Simulation summary

The P_i defect in zincblende GaAs (defect charge -1, concentration 1e20 cm⁻³, carrier-phonon scattering not included) was studied in PBEsol (partly with r2SCAN force constants) + T-matrix and Boltzmann transport (remark: the same calculation in r2SCAN missed its lab check on dopants that give free carriers; the defect's scattering is probably a little low; from a small supercell, whose images affect the defect strongly), where its lattice contribution to thermal conductivity at 300 K including boundary scattering with Lb = 20 nm equals 4.38 W/(m K), its lattice contribution to thermal conductivity at 300 K including boundary scattering with Lb = 100 nm equals 7.39 W/(m K) and its lattice contribution to thermal conductivity at 300 K including boundary scattering with Lb = 1000 nm equals 11.1 W/(m K).

The Mg_i defect in cubic diamond (C) (defect charge -2, concentration 1e20 cm⁻³, carrier-phonon scattering not included) was studied in r2SCAN + T-matrix and Boltzmann transport (remark: this method missed its lab check on dopants that give free carriers), where its κL (300 K, massless defect, IFC perturbation only) equals 524 W/(m K).